Simulation summary

Crystal & Symmetry & System & Functional & Remark & Result \\
\hline
CaRhO & P42/mmc & - & RPA@r2SCAN & - & formation energy -1.3 eV/atom \\
SrCd2As2 & P-3m1 & +0.8% uniaxial strain along [0001] & r2SCAN & - & lowest optical phonon at the zone centre (negative if imaginary) 61.03 cm⁻¹ \\
cubic Ru$_7$Co & Fm$\bar{3}$m & - & LDA & doubtful: it includes the strain energy of another functional's geometry & formation energy 0.1 eV/atom \\
monoclinic InGa$_3$Al$_4$N$_2$P$_6$ & Cm & applied [100]–[010] shear of +1.2% & HSE06 & - & calculated band gap 0.0 eV \\